Simulation summary

[LAK on r²SCAN geometries] amorphous In-Ga-Zn oxide (In:Ga:Zn = 2:1:1), O atom (bonded to 1 In, 1 Ga and 1 Zn; 3.42 Å from the defect) at interstitial H (charge -1; as a hydroxyl; nearest metals Zn at 2.1 Å, Zn at 2.3 Å, Ga at 2.3 Å, In at 2.7 Å and In at 3.0 Å) (remark: such values missed their lab check; a learned potential made the glass; it may ionize in a larger cell; metals trap two of the electrons, and in HSE06 such forms are almost never as stable as charge +1): NQCC C_Q for ¹⁷O = 4.04 MHz
[LAK on r²SCAN geometries] amorphous InGaZnO4 of low density (5.53 g/cm³), O atom (bonded to 1 In and 3 Ga; 3.56 Å from the defect) at interstitial H (charge -1; as a hydroxyl; nearest metals Zn at 2.4 Å, In at 2.5 Å, In at 2.5 Å, In at 2.6 Å and Ga at 2.9 Å) (remark: such values missed their lab check; a learned potential made the glass; it may ionize in a larger cell; metals trap two of the electrons, and in HSE06 such forms are almost never as stable as charge +1): NQCC C_Q for ¹⁷O = 3.67 MHz
[HSE06 on r²SCAN geometries] a-In–Ga–Zn–O with cation ratio In:Ga:Zn = 1:2:1, O atom (bonded to 2 In and 1 Ga; to 1 In, 1 Ga and 1 Zn without the defect; 2.55 Å from the defect) at interstitial H (charge -1; as H on metal; nearest metals Zn at 1.6 Å, Ga at 1.8 Å, In at 3.1 Å, Ga at 3.2 Å and Ga at 3.2 Å) (remark: such values missed their lab check; a learned potential made the glass; usually not the lowest form at this charge): NQCC C_Q for ¹⁷O = 6.08 MHz
[DFT-r2SCAN] amorphous Ga-Zn-O with Ga:Zn = 1:2, O atom (bonded to 1 Ga and 2 Zn at 1.81 to 1.94 Å) (the lower in coupling of 2 such), non-defective cell, melt-quench realization 1 (remark: such values missed their lab check; a learned potential made the glass; the sign means little, as η is near 1): NQCC C_Q for ¹⁷O = 4.23 MHz, ηQ = 0.98
[DFT-r2SCAN] amorphous In-Ga-Zn oxide (In:Ga:Zn = 4:2:3), O atom (bonded to 3 In and 1 Zn; 2.85 Å from the defect) at interstitial H (charge +1; as a hydroxyl; nearest metals Zn at 2.3 Å, Zn at 2.4 Å, In at 2.7 Å, In at 2.8 Å and Ga at 2.9 Å) (remark: such values missed their lab check; a learned potential made the glass; the structure isn't a minimum in HSE06; includes a lasting rearrangement of the glass): NQCC C_Q for ¹⁷O = -3.29 MHz, ηQ = 0.60
[LAK on r²SCAN geometries] amorphous Ga2O3, O atom (bonded to 3 Ga; 3.13 Å from the defect) at an O vacancy (charge 0; the missing O was bonded to 3 Ga; nearest metals Ga at 1.5 Å, Ga at 1.6 Å, Ga at 2.5 Å, Ga at 3.3 Å and Ga at 3.3 Å) (remark: such values missed their lab check; a learned potential made the glass): NQCC C_Q for ¹⁷O = 4.61 MHz
[LAK on r²SCAN geometries] amorphous In2O3, O atom (of a hydroxyl; neighbours In at 2.31 Å (which has 6 O), In at 2.32 Å (6 O), In at 2.49 Å (6 O); H at 0.970 Å; 0.97 Å from the defect) at interstitial H (charge -1; as a hydroxyl; nearest metals In at 2.6 Å, In at 2.7 Å, In at 2.7 Å, In at 2.8 Å and In at 2.9 Å) (remark: such values missed their lab check; a learned potential made the glass; it may ionize in a larger cell; metals trap two of the electrons, and in HSE06 such forms are almost never as stable as charge +1): NQCC C_Q for ¹⁷O = -6.53 MHz, ηQ = 0.03
[LAK on r²SCAN geometries] a-In–Ga–Zn–O with cation ratio In:Ga:Zn = 3:1:1, O atom (bonded to 2 In, 1 Ga and 1 Zn; 3.42 Å from the defect) at an O vacancy holding one H (charge +1; as H on metal; the missing O was bonded to 2 In and 2 Zn; nearest metals Zn at 1.8 Å, In at 2.2 Å, Zn at 2.6 Å, In at 3.1 Å and Ga at 3.1 Å) (remark: such values missed their lab check; a learned potential made the glass): NQCC C_Q for ¹⁷O = -2.33 MHz
[HSE06 on r²SCAN geometries] a-In–Ga–Zn–O with cation ratio In:Ga:Zn = 4:1:1, O atom (bonded to 2 In and 1 Ga at 1.83 to 2.18 Å), non-defective cell, melt-quench realization 3 (remark: such values missed their lab check; a learned potential made the glass): NQCC C_Q for ¹⁷O = 4.87 MHz
[LAK on r²SCAN geometries] amorphous In-Ga oxide (In:Ga = 3:1), O atom (bonded to 4 In; 2.95 Å from the defect) at interstitial H (charge -1; as H on metal; nearest metals In at 1.8 Å, In at 2.1 Å, In at 3.1 Å, In at 3.5 Å and In at 3.7 Å) (remark: such values missed their lab check; a learned potential made the glass; usually not the lowest form at this charge; the sign means little, as η is near 1): NQCC C_Q for ¹⁷O = 2.44 MHz
[LAK on r²SCAN geometries] amorphous In-Ga-Zn oxide (In:Ga:Zn = 3:1:2), O atom (bonded to 2 In, 1 Ga and 1 Zn at 1.88 to 2.25 Å), defect-free, quenched sample 7 (remark: such values missed their lab check; a learned potential made the glass): NQCC C_Q for ¹⁷O = 1.38 MHz
[HSE06 on r²SCAN geometries] amorphous In-Zn-O with In:Zn = 1:3, O atom (bonded to 2 In and 2 Zn; 2.72 Å from the defect) at interstitial H (charge -1; as H on metal; nearest metals Zn at 1.7 Å, Zn at 1.7 Å, In at 2.6 Å, Zn at 2.8 Å and Zn at 3.0 Å) (remark: such values missed their lab check; a learned potential made the glass; usually not the lowest form at this charge; includes a lasting rearrangement of the glass): NQCC C_Q for ¹⁷O = 3.31 MHz
[LAK on r²SCAN geometries] amorphous In-Ga oxide (In:Ga = 1:1), O atom (bonded to 2 In and 2 Ga; 3.55 Å from the defect) at interstitial H (charge +1; as a hydroxyl; nearest metals In at 2.6 Å, In at 2.7 Å, Ga at 2.8 Å, In at 2.8 Å and Ga at 2.9 Å) (remark: such values missed their lab check; a learned potential made the glass): NQCC C_Q for ¹⁷O = 2.94 MHz
[LAK on r²SCAN geometries] amorphous In-Ga-Zn oxide (In:Ga:Zn = 1:1:2), O atom (bonded to 4 Zn; 2.18 Å from the defect) at an O vacancy (charge 0; the missing O was bonded to 1 In, 1 Ga and 2 Zn; nearest metals Zn at 1.6 Å, In at 1.9 Å, Zn at 2.3 Å, Ga at 2.5 Å and Zn at 3.2 Å) (remark: such values missed their lab check; a learned potential made the glass; it may ionize in a larger cell; includes a lasting rearrangement of the glass): NQCC C_Q for ¹⁷O = 1.47 MHz
[HSE06 on r²SCAN geometries] amorphous In-Zn oxide (In:Zn = 5:1), O atom (of a hydroxyl; neighbours Zn at 2.01 Å (which has 4 O), In at 2.12 Å (5 O); H at 0.971 Å; 0.97 Å from the defect) at interstitial H (charge -1; as a hydroxyl; nearest metals Zn at 2.4 Å, Zn at 2.5 Å, In at 2.7 Å, In at 2.7 Å and In at 3.5 Å) (remark: such values missed their lab check; a learned potential made the glass; it may ionize in a larger cell; metals trap two of the electrons, and in HSE06 such forms are almost never as stable as charge +1; includes a lasting rearrangement of the glass): NQCC C_Q for ¹⁷O = -6.68 MHz, ηQ = 0.53
[LAK on r²SCAN geometries] amorphous In-Zn-O with In:Zn = 1:5, O atom (bonded to 4 Zn; 2.95 Å from the defect) at interstitial H (charge +1; as a hydroxyl; nearest metals Zn at 2.3 Å, Zn at 2.4 Å, Zn at 2.4 Å, Zn at 2.5 Å and Zn at 2.9 Å) (remark: such values missed their lab check; a learned potential made the glass; includes a lasting rearrangement of the glass): NQCC C_Q for ¹⁷O = 2.43 MHz
[LAK on r²SCAN geometries] amorphous In-Ga-Zn oxide (In:Ga:Zn = 1:3:2), O atom (bonded to 1 Ga and 3 Zn at 1.90 to 2.02 Å), defect-free, quenched sample 3 (remark: such values missed their lab check; a learned potential made the glass): NQCC C_Q for ¹⁷O = 2.90 MHz
[DFT-r2SCAN] amorphous In-Ga-O with In:Ga = 2:1, O atom (bonded to 1 In and 2 Ga; 2.89 Å from the defect) at interstitial H (charge -1; as H on metal; nearest metals Ga at 1.5 Å, Ga at 2.6 Å, Ga at 2.9 Å, In at 2.9 Å and In at 3.3 Å) (remark: such values missed their lab check; a learned potential made the glass; usually not the lowest form at this charge; includes a lasting rearrangement of the glass): NQCC C_Q for ¹⁷O = 6.01 MHz, ηQ = 0.28
[DFT-r2SCAN] a-In–Ga–Zn–O with cation ratio In:Ga:Zn = 5:1:3, O atom (bonded to 2 Ga and 1 Zn; 3.89 Å from the defect) at interstitial H (charge -1; as H on metal; nearest metals In at 2.0 Å, In at 2.1 Å, In at 2.3 Å, Zn at 2.8 Å and Ga at 3.4 Å) (remark: such values missed their lab check; a learned potential made the glass; usually not the lowest form at this charge): NQCC C_Q for ¹⁷O = 4.11 MHz, ηQ = 0.55
[LAK on r²SCAN geometries] amorphous Ga-Zn-O with Ga:Zn = 5:1, O atom (bonded to 3 Ga; 2.55 Å from the defect) at an O vacancy holding one H (charge -1; as H on metal; the missing O was bonded to 3 Ga; nearest metals Ga at 1.6 Å, Ga at 1.8 Å, Ga at 2.1 Å, Ga at 3.4 Å and Ga at 3.4 Å) (remark: such values missed their lab check; a learned potential made the glass; metals trap two of the electrons, and in HSE06 such forms are almost never as stable as charge +1): NQCC C_Q for ¹⁷O = 5.78 MHz
[r²SCAN with semicore states] a-In–Ga–Zn–O with cation ratio In:Ga:Zn = 2:1:3, O atom (bonded to 3 In and 1 Zn at 2.07 to 2.24 Å), non-defective cell, melt-quench realization 1 (remark: such values missed their lab check; a learned potential made the glass): NQCC C_Q for ¹⁷O = 3.03 MHz
[LAK on r²SCAN geometries] amorphous In-Zn-O with In:Zn = 1:1, O atom (bonded to 3 In and 1 Zn at 2.08 to 2.25 Å), non-defective cell, melt-quench realization 2 (remark: such values missed their lab check; a learned potential made the glass): NQCC C_Q for ¹⁷O = -2.77 MHz
[HSE06 on r²SCAN geometries] amorphous In-Ga-O with In:Ga = 1:5, O atom (bonded to 3 Ga at 1.80 to 1.98 Å), non-defective cell, melt-quench realization 2 (remark: such values missed their lab check; a learned potential made the glass): NQCC C_Q for ¹⁷O = 4.80 MHz
[HSE06 on r²SCAN geometries] amorphous Ga-Zn-O with Ga:Zn = 1:1, O atom (bonded to 2 Ga and 1 Zn; 2.93 Å from the defect) at interstitial H (charge -1; as H on metal; nearest metals Ga at 1.6 Å, Zn at 2.4 Å, Ga at 3.0 Å, Ga at 3.2 Å and Zn at 3.3 Å) (remark: such values missed their lab check; a learned potential made the glass; usually not the lowest form at this charge): NQCC C_Q for ¹⁷O = 5.15 MHz